Simulation summary

Task: estimate the r²SCAN result for chalcopyrite AgGaSe2.
Answer: formation energy per atom -0.54 eV per atom
In the lab, AgGaSe2 (I-42d) shows a formation enthalpy of -239.4 kJ/mol (298 K, EMF).

Task: estimate the PET-OMat-S (machine-learned potential) result for MgHgS2 (Pna2_1).
Answer: formation energy per atom -0.77 eV per atom

Task: estimate the TM result for NaCd4P3 (R-3m) (remark: doubtful: it includes the strain energy of another functional's geometry).
Answer: formation energy per atom -0.11 eV per atom

Task: estimate the LDA result for V3B4 (Immm) (remark: doubtful: it includes the strain energy of another functional's geometry).
Answer: formation energy per atom -0.87 eV per atom
When V3B4 (Immm) is measured, the formation enthalpy is -486.6 kJ/mol (298 K).

Task: estimate the vdW-DF2 result for AlIn4As2Sb3 (Cm) (remark: doubtful: it includes the strain energy of another functional's geometry).
Answer: formation energy per atom -0.15 eV per atom

Task: estimate the PBEsol result for LuCuSrSe3 (Cmcm).
Answer: formation energy per atom -1.53 eV per atom

Q: What does MACE-MPA-0 (machine-learned potential) give for WRu2Pt (Cmcm)?
A: The formation energy per atom is -0.19 eV per atom.

Q: What does r²SCAN give for Y3Au4Si4 (Immm)?
A: The formation energy per atom is -0.81 eV per atom.